{"formula": "thermal ALD cycle MoCl4 / purge / NH3 / purge for Mo on Mo(110)", "case": "doses: 10 Pa for 2 s then 100 Pa for 10 s, with 5 s purges", "xc": "a mean-field microkinetic model on optB88-vdW//rev-vdW-DF2 (worse than guessing on published processes)", "remark": "this model missed its lab check; no growth of Mo, with solid MoCl2 favoured; that may be false, as this functional puts deposition too far uphill", "net growth per cycle of molybdenum at a deposition temperature of 400 °C [atoms/nm²]": 0.00}